| crystal | case | functional | remark | length of the new Y-F bond in the product [Å] | length of the new O-H bond in the product [Å] |
|---|---|---|---|---|---|
| fluorinated bixbyite Y2O3(111), with 9.3 F per nm² | etch step *YF2 + *O + HF(g) + HF(g) → *YF2-F + *O-H + HF(g) (HF splitting its H-F bond over YF2 and O, with a second HF as the proton's relay), one Y whose initial neighbour distances are O 2.20, O 2.22, O 2.28, O 2.33, F 2.29, F 2.38 Å, in a 1.94 nm² cell | r²SCAN+rVV10 | the surface has many forms, and lower ones may exist | 2.09 | 0.99 |